formula, space group, system, theory, remark, result, lab value
ScAsS3, Pnma, temperature: 300, r2SCAN+rVV10, -, "phonon thermal conductivity κ_ph in the direction where it is highest, from the Boltzmann equation with r2SCAN at 300 K 9.01 W/(m·K); r2SCAN-BTE orientationally averaged lattice thermal conductivity at 300 K in the isotopically pure limit 4.75 W/(m·K); relative weight of four-phonon processes in the scattering of heat-conducting phonons at 300 K (r2SCAN Boltzmann transport) 4.7 %; mean free path above which phonons carry half of the heat at 300 K (Boltzmann transport, r²SCAN) 44.3 nm; κ_L along a at 300 K (BTE, r2SCAN) 3.24 W/(m·K); b-axis lattice thermal conductivity at 300 K from the Boltzmann transport equation with r2SCAN 9.01 W/(m·K)", -
K2AgAuS2, C2/m, -, r2SCANh, without LO-TO splitting, highest optical phonon frequency at Γ 354 1/cm, -
Ba₂Sr₂P₂O, #139, -, r2SCAN+rVV10, -, "phonon thermal conductivity κ_ph in the direction where it is highest, from the Boltzmann equation with r2SCAN at 300 K 2.09 W/(m·K)", -
ZnGa₂GeN₄, #26, -, DD-r2SCANH with spin-orbit coupling, -, "DD-r²SCANH direct–fundamental gap difference E_g,dir − E_g 0.00 eV", -
Cs2LiBiO3, Pnma, -, HSE06 hybrid DFT, -, volume per atom 25.1 Å3/atom, -
Ag4SeO4, I-4, -, HSEsol, -, volume per atom 15.8 Å3/atom, -
Pt3Al4Si4, Ibam, (051) surface, r2SCAN meta-GGA, -, surface energy σ 1.13 J/m^2, -
ZnAlON, #160, "temperature: 300, grain: 20", "Boltzmann equation in PET-MAD, on a structure that the potential relaxed and DFT didn't", -, "average lattice thermal conductivity at 300 K from the Boltzmann transport equation with a machine-learned potential 56.01 W/(m·K); lattice thermal conductivity (LTC) along the highest-LTC direction, MLFF-based BTE, 300 K 60.61 W/(m·K); lowest directional lattice thermal conductivity at 300 K from the Boltzmann transport equation with a machine-learning interatomic potential 46.82 W/(m·K); ratio of κ_L along the most conductive direction to that along the least conductive at 300 K (Boltzmann transport, ML interatomic potential) 1.29; direction-averaged LTC in the isotopically pure limit at 300 K (MLP-based phonon BTE) 61.78 W/(m·K); MLIP-predicted mean relative line width of the phonon modes at 300 K from the Peierls-Boltzmann equation 0.52 %", -
TaPtAl, #194, -, HSE06 hybrid DFT, -, volume per atom 15.7 Å3/atom, -
Ga₄Si₃P₄N₁₂ (211), #218, -, r2SCAN meta-GGA, -, surface energy σ 2.31 J/m^2, -
As₂TeSe₂, #166, -, r2SCAN+D4, -, calculated VBM–CBM gap 0.37 eV, As2TeSe2 (amorphous): optical gap 1.01 eV (optical absorption edge)
MgZn₄InGaO₈, #160, -, r2SCAN meta-GGA, -, shear modulus of elasticity 52 GPa; E-modulus 142 GPa, -